HSE06 run on an O vacancy with added 2 F near the interface of SiO2 on Si0.75Ge0.25(001) strained to Si, 0.3 Å into the Si0.75Ge0.25 from interface 1 (remark: one site in one model) finished: net spin moment, q = +1 = 1 Bohr magnetons, largest atomic Hirshfeld spin population, on Ge, charge state +1 = 0.50 Bohr magnetons